Simulation summary

Compound & Symmetry & System & Method & Result \\
\hline
La$_{2}$PtGe$_{3}$ & Imm2 & - & BLYP & density of states within about 0.2 eV of the Fermi level 0.460 states/eV per atom \\
HgRhF$_{6}$ & R$\bar{3}$ & - & DFT (PBEsol) & density of states within about 0.2 eV of the Fermi level 0.766 states/eV per atom; spin polarisation near the Fermi level -94.79 %; largest spin moment on one atom 0.570 μB \\
CuPbSeTe & Pmn2$_{1}$ & - & rVV10 & density of states within about 0.2 eV of the Fermi level 0.582 states/eV per atom \\
Hf2Ti2CN3 & Pmmm & on the lattice of Hf2Zr2CN3 & DFT (r2SCAN) & density of states within about 0.2 eV of the Fermi level 0.375 states/eV per atom \\
YRhNi & Imma & - & AM05 & density of states within about 0.2 eV of the Fermi level 0.906 states/eV per atom \\
SrLaPd$_{2}$Sb$_{2}$ & P$\bar{3}$m1 & - & LDA+U+SOC & density of states within about 0.2 eV of the Fermi level 0.445 states/eV per atom \\
Ta2MoCN2 & Pm & - & DFT (PBEsol) & density of states within about 0.2 eV of the Fermi level 0.181 states/eV per atom; shear modulus (Hill average) 172.5 GPa; Young's modulus (Hill average) 437.9 GPa; Drude plasma energy (mean over directions) 3.243 eV; resistivity times mean free path, ρλ (mean over directions) 26.77 10⁻¹⁶ Ω m²; Poisson's ratio (Hill average) 0.269 \\
NbIr$_{2}$ & Cmcm & - & DFT (PBEsol) & density of states within about 0.2 eV of the Fermi level 0.768 states/eV per atom; shear modulus (Hill average) 156.2 GPa; Young's modulus (Hill average) 399.7 GPa; Drude plasma energy (mean over directions) 4.254 eV; resistivity times mean free path, ρλ (mean over directions) 10.77 10⁻¹⁶ Ω m²; Poisson's ratio (Hill average) 0.279 \\
CaPtNiSi$_{2}$ & I$\bar{4}$m2 & - & optPBE-vdW & density of states within about 0.2 eV of the Fermi level 0.585 states/eV per atom \\
VTa$_{2}$W$_{3}$ & P4/mmm & - & DFT (r2SCAN) & density of states within about 0.2 eV of the Fermi level 0.787 states/eV per atom; Drude plasma energy (mean over directions) 7.345 eV; Drude plasma energy (in the basal plane) 7.628 eV; Drude plasma energy (along c) 6.744 eV; resistivity times mean free path, ρλ (mean over directions) 6.670 10⁻¹⁶ Ω m²; resistivity times mean free path, ρλ (in the basal plane) 6.133 10⁻¹⁶ Ω m² \\
CaYPt$_{2}$ & P4/mmm & -0.75% uniaxial strain along [001] & DFT (r2SCAN) & density of states within about 0.2 eV of the Fermi level 0.406 states/eV per atom; mean Fermi velocity 7.389 10⁵ m/s; energy relative to the unstrained cell 0.234 meV/atom; uniaxial stress, positive in tension -0.667 GPa \\
La$_{2}$Rh$_{4}$CoNiB$_{2}$ & I4/mmm & - & v2-sregTM & density of states within about 0.2 eV of the Fermi level 0.312 states/eV per atom; spin polarisation near the Fermi level -71.01 %; largest spin moment on one atom 0.837 μB \\
CaLa2Mg & P4/mmm & on the lattice of CaLa2Zn & hybrid DFT (HSE06) & density of states within about 0.2 eV of the Fermi level 0.627 states/eV per atom; mean Fermi velocity 3.657 10⁵ m/s \\
CoB & P6$_{3}$/mmc & - & mBEEF & density of states within about 0.2 eV of the Fermi level 0.174 states/eV per atom; mean Fermi velocity 5.581 10⁵ m/s \\
Y$_{3}$ZnGa$_{3}$Ge$_{2}$ & P$\bar{6}$2m & - & DFT (PBEsol) & density of states within about 0.2 eV of the Fermi level 0.348 states/eV per atom; shear modulus (Hill average) 45.39 GPa; Young's modulus (Hill average) 115.2 GPa; elastic constant C11 132.5 GPa; elastic constant C12 58.44 GPa; elastic constant C13 54.03 GPa \\
Nb$_{2}$PbC & P6$_{3}$/mmc & on the lattice of Nb2GaC & DFT (r2SCAN) & density of states within about 0.2 eV of the Fermi level 0.386 states/eV per atom \\
TiRu$_{6}$Rh & Fm$\bar{3}$m & - & PBEsol+SOC & density of states within about 0.2 eV of the Fermi level 1.001 states/eV per atom \\
NiCuIn & Amm2 & - & DFT (r2SCAN) & density of states within about 0.2 eV of the Fermi level 0.415 states/eV per atom \\
Li & Im-3m & - & HISS & density of states within about 0.2 eV of the Fermi level 0.394 states/eV per atom; mean Fermi velocity 10.38 10⁵ m/s \\
Ti$_{3}$AlC & Pm$\bar{3}$m & +2.4% biaxial strain in the (001) plane & DFT (PBEsol) & density of states within about 0.2 eV of the Fermi level 0.656 states/eV per atom; energy relative to the unstrained cell 18.72 meV/atom; mean in-plane stress, positive in tension 8.258 GPa \\
CsVBr$_{6}$ & C2/m & on the lattice of CsVCl6 & DFT (PBEsol) & density of states within about 0.2 eV of the Fermi level 0.259 states/eV per atom \\
NiPdIn$_{4}$ & P4/mmm & - & WC & density of states within about 0.2 eV of the Fermi level 0.433 states/eV per atom \\
VMoSi3Ge & Cm & +3% biaxial strain in the (100) plane & DFT (PBEsol) & density of states within about 0.2 eV of the Fermi level 0.373 states/eV per atom; energy relative to the unstrained cell 29.12 meV/atom; mean in-plane stress, positive in tension 11.09 GPa \\
Au$_{2}$Cu$_{2}$SnSb & I4mm & -1% biaxial strain in the (001) plane & r2SCAN-L & density of states within about 0.2 eV of the Fermi level 0.319 states/eV per atom \\
Al$_{2}$ZrTi & P4mm & - & DFT (PBEsol) & density of states within about 0.2 eV of the Fermi level 0.846 states/eV per atom; mean Fermi velocity 3.063 10⁵ m/s; shear modulus (Hill average) 36.97 GPa; Young's modulus (Hill average) 99.31 GPa; elastic constant C11 168.8 GPa; elastic constant C12 58.10 GPa \\
Hf$_{2}$TaVC$_{4}$ & Cmmm & on the lattice of Hf2TaNbC4 & hybrid DFT (HSE06) & density of states within about 0.2 eV of the Fermi level 0.357 states/eV per atom \\
NbTi$_{2}$ & Fd$\bar{3}$m & on the lattice of NbV2 & optB88-vdW & density of states within about 0.2 eV of the Fermi level 1.654 states/eV per atom \\
Ti$_{3}$In & P4/mmm & - & optB86b-vdW & density of states within about 0.2 eV of the Fermi level 1.016 states/eV per atom; mean Fermi velocity 2.581 10⁵ m/s \\
CaIrRh & Imma & - & optB88-vdW & density of states within about 0.2 eV of the Fermi level 0.952 states/eV per atom \\
Hf2TaC2N & I4mm & - & AM05 & density of states within about 0.2 eV of the Fermi level 0.261 states/eV per atom \\
ZrRhNiCu & Pmmm & - & WC & density of states within about 0.2 eV of the Fermi level 0.313 states/eV per atom; mean Fermi velocity 2.942 10⁵ m/s \\
V$_{4}$Mo$_{3}$W & Fmmm & - & rev-vdW-DF2 & density of states within about 0.2 eV of the Fermi level 0.911 states/eV per atom \\